{"compound": "orthorhombic ordered Ta0.5Nb2.5Te2", "space_group": "Cmmm", "method": "r²SCAN+rVV10", "density [g/cm³]": 8.52, "E_hull (compound itself excluded from the hull) [meV per atom]": 13, "cohesive energy [eV per atom]": 5.63, "N(EF) [per eV per atom]": 0.50}
{"compound": "hexagonal BaCl3", "space_group": "P63/mmc", "method": "r²SCAN+rVV10", "ΔEf [eV per atom]": -2.09}
{"compound": "triclinic Ca4N4Ti", "space_group": "P-1", "method": "HSE06", "calculated min. direct gap [eV]": 2.62}
{"compound": "orthorhombic ordered Ta0.5Nb0.5B2", "space_group": "Immm", "system": "wavelength: 633, thickness: 10", "method": "r2SCAN", "minimum plasma energy over polarizations [eV]": 8.05, "633 nm reflectivity [%]": 70, "localised surface plasmon Q factor (−ε1/ε2) for 633 nm light": 0.77, "CIELAB L*": 87, "a*": -2, "CIELAB yellow-blue coordinate b*": 3}